Calculated properties

rev-vdW-DF2 predicts that a parallel bilayer of ZrSe2 in AbC AbC stacking (sites lettered from the bottom, anions in capitals) (remark: not checked against measurements) has a frequency of the shearing vibration between rigid layers of 18.5 cm⁻¹ and a layer-breathing mode (LBM) frequency for rigid layers of 34.3 cm⁻¹.
rev-vdW-DF2 gives a bilayer of α-In2Se3-type Ga2S3 (fourfold side down) on α-In2Se3-type Ga2S3 (fourfold side up) in AcBbA CbBaC stacking (sites lettered from the bottom, anions in capitals) (remark: not checked against measurements) a frequency of the shearing vibration between rigid layers of 15.9 cm⁻¹ and a layer-breathing mode (LBM) frequency for rigid layers of 27.4 cm⁻¹.
optB86b-vdW predicts that a bilayer of MoSSe (Se-Mo-S from the bottom) on MoSSe (S-Mo-Se from the bottom) in AbA BaB stacking (stacking sequence read from the bottom up, capital letters denote anions) (remark: not checked against measurements) has a frequency of the shearing vibration between rigid layers of 20.3 cm⁻¹ and a layer-breathing mode (LBM) frequency for rigid layers of 33.3 cm⁻¹.
rev-vdW-DF2 gives bilayer HfS2 at 0° twist with the stacking sequence AbC AbC (stacking sequence read from the bottom up, capital letters denote anions) (remark: not checked against measurements) a frequency of the shearing vibration between rigid layers of 17.0 cm⁻¹ and a layer-breathing mode (LBM) frequency for rigid layers of 32.7 cm⁻¹.
rev-vdW-DF2 predicts that an antiparallel bilayer of GaS in AbbA BaaB stacking (stacking sequence read from the bottom up, capital letters denote anions) (remark: not checked against measurements) has a frequency of the shearing vibration between rigid layers of 15.4 cm⁻¹ and a layer-breathing mode (LBM) frequency for rigid layers of 31.1 cm⁻¹.